With G0W0@ωB97X-D3(BJ)//ωB97X-D3(BJ), we obtain for gaseous SiH3(NEtMe) (name: (ethylmethylamino)silane) a binding energy of occupied level 1 counted down from the HOMO, degenerate levels counted once of 8.7 eV, a binding energy of occupied level 2 counted down from the HOMO, degenerate levels counted once of 12.3 eV, a binding energy of occupied level 3 counted down from the HOMO, degenerate levels counted once of 12.4 eV, a binding energy of occupied level 4 counted down from the HOMO, degenerate levels counted once of 12.8 eV, a binding energy of occupied level 5 counted down from the HOMO, degenerate levels counted once of 13.3 eV and a binding energy of occupied level 6 counted down from the HOMO, degenerate levels counted once of 14.2 eV.

Calculations on RhCl3* → RhCl2* + Cl* on Al/Rh-terminated RhAl(110) with 7.9 preadsorbed CH3 per nm² (1.01 nm² cell) with harmonic transition-state theory on RPBE//rev-vdW-DF2 (remark: any barrier to entering the layer is left out; may be too fast, as any rise to the separated fragments isn't counted) yield a log10 of the unblocked reaction probability per gas-surface encounter at 300 °C (no blocking by the layer) of -15.3.

With hybrid DFT (HSE06), we obtain for a single In vacancy near where Al2O3 meets the As-terminated (001) face of In0.5Ga0.5As (8.4 Å into the In0.5Ga0.5As from interface 2, the lower As-terminated (001) face of In0.5Ga0.5As against Al2O3, at a site bonded to 4 As) (remark: one site in one model; the defect moves or rebonds away from this site; not converged with the cell's size; this method missed its lab check; includes rebonding) a total mass-weighted displacement, +1/-2 of 23.7 amu^½ Å.

With rev-vdW-DF2, we obtain for WSe2 [P63/mmc] (2H polytype, in shear on (0001) along [1-100], other stresses relaxed) a shear component of the Cauchy stress at an imposed shear strain of 1.4% of 0.19 GPa, a shear component of the Cauchy stress at an imposed shear strain of 3.5% of 0.42 GPa, a shear component of the Cauchy stress at an imposed shear strain of 4.4% of 0.47 GPa, a shear component of the Cauchy stress at an imposed shear strain of 5.2% of 0.50 GPa, a shear component of the Cauchy stress at an imposed shear strain of 6.1% of 0.49 GPa and a shear component of the Cauchy stress at an imposed shear strain of 7% of 0.42 GPa.

With DFT (r2SCAN), we obtain for Au at the Σ7 (321)[-111] symmetric tilt grain boundary in bcc Mo (substituting for Mo 1.8 Å from the boundary plane, one solute atom per 0.93 nm²) (remark: this method missed its lab check) an E_seg relative to a substitutional site in bulk Mo (negative if bound) of -0.76 eV.

With HSE06 on r²SCAN geometries, we obtain for an O atom (bonded to 1 In and 3 Zn; 3.18 Å from the defect) at interstitial H (charge -1; as H on metal; nearest metals In at 1.9 Å, In at 2.0 Å, Zn at 2.8 Å, In at 2.9 Å and Zn at 3.1 Å) in a-InZnO (In:Zn = 1:2) (remark: such values missed their lab check; a learned potential made the glass; usually not the lowest form at this charge) a ¹⁷O C_Q of 1.97 MHz.

Calculations on one NH3 molecule in GeS2 glass (at one cell's bottleneck, centred 2.23 Å from the nearest atom of the undisturbed glass, closest contact N to Ge 2.23 Å) with r²SCAN+rVV10 (remark: not checked against measurements; a learned potential made the glass; a lower path may be missing) yield a bottleneck energy of the easiest permeation path through the glass, relative to the permeant in vacuum of -0.06 eV, a diffusion energy barrier ΔE_diff (top of the easiest pathway through the glass, with the lowest-energy site as zero) of 1.04 eV and a ZPVE contribution to the permeation energy barrier of 0.09 eV.

With PBE0-D3(BJ)/SMD//B3LYP-D4, we obtain for the oxidation of the Si–Ge bond in the SiGe cluster model SiH(OH)2-GeH3 by ClO⁻ in water (3 further explicit waters, etchant at 1 mol/L, an alternative to the lowest path found, one-step oxidation) (remark: this method missed its lab check; only the oxidant's O transfer was searched, and its Cl transfer may be much faster; ωB97M-V's barriers for Ge and SiGe are far above those from measured etch rates) a Gibbs free energy barrier at 25 °C (largest rise from the reactants or any preceding minimum) of 40.5 kJ mol⁻¹.

Calculations on AlH(CH3)(ads) on Al3Ti(110) (Al-term., 8.6 CH3/nm² preadsorbed) (1.4 nm² cell) with rev-vdW-DF2 (remark: the surface itself rearranges; the layer rearranges into a lower form than its reference; an adsorbed state may be short-lived; the layer has a lower arrangement that the search missed; the layer is metastable) yield a ΔWF on adsorption of 0.04 eV and a largest harmonic frequency of the adsorbed species of 3048 cm-1.

With LAK on r²SCAN geometries, we obtain for a Zn atom (bonded to 4 O at 1.91 to 2.08 Å) in a-GaZnO (Ga:Zn = 1:2) (defect-free, quenched sample 5) (remark: such values missed their lab check; a learned potential made the glass) a C_Q(⁶⁷Zn) of 21.8 MHz.

Calculations on Bi on Pb's site in rock-salt PbSe [Fm-3m] with DD-RSH-CAM (remark: a further charge may be stable; this method missed its lab check) yield a highest stable charge state of 1 e and a minimum stable charge q_min of 0.00 e.

Calculations on the Al_Si–V_N center in beta-trisilicon tetranitride [P63/m, hexagonal] (on the N site with 3 Si neighbours at a mean 1.74 Å, net spin 1 μB at charge -1 and 0 μB at charge -2) with DD-r²SCAN (remark: the pair isn't bound at some charges) yield an offset ΔQ of the potential energy curve minima for charge states -1 and -2 of 1.53 amu^½ Å and a max. atomic displacement, -1/-2 of 0.20 angstrom.